According to r²SCAN, substitutional magnesium on the nickel site in NiAl [Pm$\bar{3}$m] (remark: not checked against measurements) has a defect formation energy relative to the lowest-energy Mg site at the Ni-rich limit where a native defect becomes spontaneous of 2.31 eV, a defect formation energy relative to the lowest-energy Mg site at the Al-rich limit where a native defect becomes spontaneous of 0.26 eV and a ΔE$_f$ relative to the most stable Mg site (midpoint chemical potentials) of 1.28 eV.
At the RPBE level, substitutional magnesium on the aluminum site in Al$_3$Nb [I4/mmm] (Al 4d site, D0_22 structure) (remark: not checked against measurements) shows a defect formation energy relative to the lowest-energy Mg site at the Al-rich limit where a native defect becomes spontaneous of 1.12 eV, a defect formation energy relative to the lowest-energy Mg site at the Nb-rich limit where a native defect becomes spontaneous of 0.16 eV and a ΔE$_f$ relative to the most stable Mg site (midpoint chemical potentials) of 0.16 eV.
At the r²SCAN level, the magnesium interstitial in CoSi$_2$ [Fm$\bar{3}$m] (remark: not checked against measurements) shows a defect formation energy relative to the lowest-energy Mg site at the Co-rich limit where a native defect becomes spontaneous of 0.12 eV, a defect formation energy relative to the lowest-energy Mg site at the Si-rich limit where a native defect becomes spontaneous of 0.00 eV and a ΔE$_f$ relative to the most stable Mg site (midpoint chemical potentials) of 0.00 eV.